{"formula": "non-crystalline InGaZnO4", "case": "O atom (bonded to 1 In, 2 Ga and 1 Zn; 3.91 Å from the defect) at interstitial H (charge -1; as H on metal; nearest metals Ga at 1.9 Å, In at 1.9 Å, Ga at 3.2 Å, Ga at 3.2 Å and Ga at 3.4 Å)", "xc": "HSE06 on r2SCAN geometries", "remark": "such values missed their lab check; a learned potential made the glass; usually not the lowest form at this charge; includes a lasting rearrangement of the glass", "oxygen-17 quadrupolar coupling C_Q [MHz]": -2.26}